DFT results

[optB88-vdW//rev-vdW-DF2] the reaction cyclo[C(CCO)CCHCHCH]* → cyclo[C(C)CCHCHCH]* + CO* on Rh(211) (remark: the same calculation in rev-vdW-DF2 missed its lab check): Ea from the adsorbed reactant = 0.41 eV
[RPBE//rev-vdW-DF2] the reaction Ti(N(CH3)2)3(NH2)(Cp)* → Ti(N(CH3)2)2(NH2)(Cp)* + N(CH3)2* on N/Ti-terminated TiN(100) (remark: the top lies below the separated reactants or products): Ea from the adsorbed reactant = -0.22 eV
[optB88-vdW//rev-vdW-DF2] the reaction Ta(CH3)I4* → TaI4* + CH3* on Al-terminated Al3Ta(110) (remark: the same calculation in rev-vdW-DF2 missed its lab check): Ea from the adsorbed reactant = 0.29 eV
[RPBE//rev-vdW-DF2] surface reaction MoOBr3_ads → MoBr3_ads + O_ads on single-crystal Mo(111) (remark: only an estimate, as no saddle converged; further bonds break past the saddle): Ea from the adsorbed reactant = 0.20 eV